Calculated properties

optB88-vdW predicts that tetragonal ScInAl2N4 in I-4 has a formation energy of -1.26 eV per atom. DFT-LDA gives rhombohedral Ga7PAs5Sb in R3m a formation energy of -0.29 eV per atom. SevenNet-l3i5 (machine-learned potential) gives LaScSi2O7 in C2 a formation energy of -3.18 eV per atom. DFT (PBEsol) predicts that tetragonal Cu4CdZnSn2S8 in P-42m has a formation energy of -0.46 eV per atom. r2SCAN meta-GGA predicts that orthorhombic PtGe2Se3 in Immm (remark: doubtful: it includes the strain energy of another functional's geometry) has a formation energy of -0.09 eV per atom. DFT-LDA gives CuZnH2 in P4/mmm (remark: doubtful: it includes the strain energy of another functional's geometry) a formation energy of 0.43 eV per atom. vdW-DF2 predicts that trigonal InGaAs2 in P3m1 has a formation energy of -0.25 eV per atom. BLYP predicts that monoclinic Pt2PdNiSi4 in Pm has a formation energy of -0.39 eV per atom.